C4Hf3Mo3Si2 (space group P-3m1) | GGA-PBE | ΔE_f -0.51 eV per atom